Computed values

| Crystal | Symmetry | Theory | Result |
|---|---|---|---|
| Ba2SrRe2N6 | C2/m | r2SCAN | Re–N nearest-neighbor distance 1.77 Å; Sr–N nearest-neighbor distance 2.55 Å; Ba–N nearest-neighbor distance 2.87 Å |
| tetragonal K2RhCl2F4 | I4/mmm, tetragonal | r2SCAN shifted to the HSE06 gap | refractive index perpendicular to the c axis at 589 nm 1.70; refractive index n in the crystallographic c direction at λ = 589 nm 1.89 |
| Mn4Co3 | R-3 | r2SCAN | average atomic basin volume of manganese from Bader analysis 11.2 Å^3; average atomic basin volume of cobalt from Bader analysis 12.8 Å^3 |
| monoclinic MnPd6Au2 | C2/m, monoclinic | r2SCAN | absolute local spin moment on Mn including SOC 4.23 Bohr magnetons; absolute local spin moment on Pd including SOC 0.18 Bohr magnetons; spin contribution to the total magnetic moment with SOC 5.43 μB per formula unit |
| tetragonal Ca2Pt4Al3Si | P-4m2, tetragonal | r2SCAN | real part of the dielectric function at 633 nm -12; optical dielectric constant (imaginary part, 633 nm) 14 |
| orthorhombic YbBr2 (ytterbium dibromide) | Pbcn, orthorhombic | r2SCAN shifted to the HSE06 gap + SOC | refractive index n along [100] at λ = 589 nm 1.92; refractive index along the b axis at 589 nm 1.97; refractive index n in the crystallographic c direction at λ = 589 nm 1.99 |
| monoclinic Sc2Mn2Si2C | C2/m, monoclinic | r2SCAN | elastic constant C46 0.3 GPa |
| orthorhombic Ba3Mg2Zn3 | Cmcm, orthorhombic | r2SCAN | magnesium electric field gradient (V_zz) -0.62 ×10²¹ V/m²; η_Q(Mg) 0.08; Mg NQCC (absolute value) 3.00 MHz; highest ν_NQR(Mg) 0.899 MHz |